{"compound": "(100)-oriented Si0.5Ge0.5 with a 2×1 surface whose dimer atoms each carry one Cl", "system": "etch step Cl2(g) → Cl (held as an anion, near the surface but with no covalent bond to it) + Cl (on the site's neighbour Ge and the site's own Si), with the surface's Ge-Si (the named bond) parted (the first reaction of Cl2 near the Si-Ge dimer bond of (*Ge)2(*GeCl)SiCl), near the site: one Ge that starts bonded to Cl at 2.16, Si at 2.40, Si at 2.41 and Si at 2.46 Å, 1.22 nm² cell", "method": "transition-state theory on rev-vdW-DF2//r2SCAN+rVV10", "remark": "r2SCAN+rVV10 missed its lab check on barriers; another bond may react more easily; one random arrangement of the alloy", "log10 of the rate of crossing the barrier in s⁻¹ (from the gas at 1 Torr, per free site, 25 °C)": -2.0, "log10 of the rate of crossing the barrier in s⁻¹ (from the gas at 1 Torr, per free site, 250 °C)": -0.1, "log10 of the rate of crossing the barrier in s⁻¹ (from the gas at 1 Torr, per free site, 600 °C)": 1.0, "log10 of the rate constant of crossing the barrier in s⁻¹ (from the adsorbed state, 25 °C)": 4.4, "log10 of the rate constant of crossing the barrier in s⁻¹ (from the adsorbed state, 250 °C)": 7.5}
{"compound": "IrO2 (iridium dioxide)", "space_group": "#136", "system": "cleavage along the (101) plane, rutile form, two oxygen-terminated surfaces, layer spacing at the cut 0.99 Å before cleavage", "method": "DFT-r2SCAN", "rigid separation energy (at a rigid opening of 1.05 Å) [J/m²]": 3.603, "rigid separation energy (at a rigid opening of 1.4 Å) [J/m²]": 4.110, "rigid separation energy (at a rigid opening of 1.9 Å) [J/m²]": 4.432, "rigid separation energy (at a rigid opening of 2.6 Å) [J/m²]": 4.589, "rigid separation energy (at a rigid opening of 3.6 Å) [J/m²]": 4.643, "rigid separation energy (rigidly separated, far apart) [J/m²]": 4.652}
{"compound": "amorphous oxide of Ga and Zn in the atomic ratio 1:1", "system": "Ga atom (bonded to 5 O; 2.83 Å from the defect) at interstitial H (charge -1; as a hydroxyl; nearest metals Ga at 2.4 Å, Zn at 2.5 Å, Zn at 2.5 Å, Ga at 2.8 Å and Ga at 3.0 Å)", "method": "DFT-r2SCAN", "remark": "not checked against measurements; a learned potential made the glass; metals trap two of the electrons; without the cell's charged background, about 0.2 eV higher per unit of positive charge; with the core hole its sign may differ", "initial-state Ga 1s binding-energy shift (relative to its element's mean in the defect-free film) [eV]": -0.26, "initial-state Ga 1s binding-energy shift (relative to the same atom without the defect) [eV]": -0.06}
{"compound": "Cd adatom on free-standing single-layer 1T-PtSe2 with a V_Pt monovacancy", "system": "landing site for approach from below", "method": "r2SCAN+rVV10", "remark": "this method missed its lab check", "height above the sheet's mid-plane [Å]": -1.60}
{"compound": "α-cristobalite SiO2(101) slab bearing 4.9 single silanols (≡Si-OH) per square nanometer of surface", "system": "band of the rock of CH3 bonded to C (mixed with the wag of CH2 bonded to C and Si; one mode per cell) at the reacting site after the step O-H* + Si(nPr)(OMe)3 → O-Si(nPr)(OMe)2* + MeOH, A_cell = 1.6 nm²", "method": "DFT-PBEsol", "remark": "not checked against measurements; the product may have lower forms", "infrared intensity (per cell, field normal to the surface) [km/mol]": 0.3}
{"compound": "ZnSe (F-43m) with Ga on 3.12% of the Zn sites (6.9×10²⁰ cm⁻³)", "system": "periodic array of neutral dopants, at the undoped r2SCAN lattice, no spin-orbit coupling", "method": "LAK on r2SCAN geometries", "remark": "not checked against measurements; its carriers are neither clearly free nor bound; the conduction band edge is ill-defined", "shift on doping of the lowest level into which the conduction band edge splits (majority spin) [eV]": -0.437, "spectral weight of the lowest level into which the conduction band edge splits (majority spin) [%]": 51, "shift on doping of the second-lowest level into which the conduction band edge splits (majority spin) [eV]": 0.284, "spectral weight of the second-lowest level into which the conduction band edge splits (majority spin) [%]": 47}
{"compound": "amorphous oxide of In and Zn in the atomic ratio 1:5", "system": "O atom (bonded to 2 In and 2 Zn; 2.83 Å from the defect) at interstitial H (charge -1; as H on metal; nearest metals Zn at 1.7 Å, In at 1.9 Å, Zn at 2.7 Å, Zn at 2.8 Å and Zn at 3.0 Å)", "method": "LAK on r2SCAN geometries", "remark": "such values missed their lab check; a learned potential made the glass; usually not the lowest form at this charge; includes a lasting rearrangement of the glass", "quadrupole coupling C_Q of ¹⁷O [MHz]": 1.92}
{"compound": "initially bare Nb(110), after adsorbing 9.8 H per nm²", "system": "reaction H(g) → H(surface), 0.92 nm² cell", "method": "RPBE//r2SCAN+rVV10", "remark": "r2SCAN+rVV10 missed its lab check", "mean reaction energy (from zero up to this coverage) [eV]": -3.10}
{"compound": "(111) surface of germanium with one H atop every top-layer Ge atom", "system": "etch step (*Ge)Ge(OH)3 + H(g) → *Ge• + GeH(OH)3(g) (H• breaking the last Ge-Ge back bond), A = 1.25 nm² per surface cell", "method": "HSE06-D3(BJ)//r2SCAN+rVV10 with a CCSD(T) cluster correction", "remark": "not checked against measurements", "reaction energy (from the separated reactants to the separated products) [eV]": -0.76, "reaction energy (from the separated reactants to the adsorbed products, before desorption) [eV]": -1.12, "desorption energy of the gaseous product [eV]": 0.37}
{"compound": "Si4O5N2 on (001)-oriented Si", "system": "Si dangling bond (backed by two N and one O) with added OH (charge 0; 4.2 Å into the amorphous Si4O5N2 from the interface; nearest its centre are O at 0.5 Å, H at 1.0 Å and Si at 1.3 Å) in a stack", "method": "PBEsol on HSE06 geometries", "remark": "atoms' shifts narrowly missed their lab check; one small model of the interface", "initial-state Si 2p binding-energy shift caused by the defect (one atom 4.0 Å from the defect's centre) [eV]": 0.00}
{"compound": "missing arsenic atom near the interface of In0.5Al0.5As coherently grown on In0.5Ga0.5As(001)", "system": "0.7 Å into the In0.5Ga0.5As from interface 1, at a site bonded to 1 Al + 1 Ga + 2 In", "method": "TASK", "remark": "one site in one model; a metastable level in HSE06; the same calculation in HSE06 missed its lab check", "transition level above valence band of In0.5Ga0.5As (+1/0) [eV]": 0.68, "transition level above valence band of In0.5Ga0.5As (0/-1) [eV]": 0.71}
{"compound": "3-atom Cu cluster on H-passivated Si(111) with one H per surface Si atom", "system": "lowest-energy geometry found, no chemical reaction with the support", "method": "r2SCAN+rVV10", "remark": "this method missed its lab check; an atom lies within the surface; includes the cost of raising sunken adatoms to the surface; includes a change of depth between the clusters; rests on an intact structure that is metastable against reacting with the surface", "energy to detach one atom as an isolated adatom [eV]": 0.66}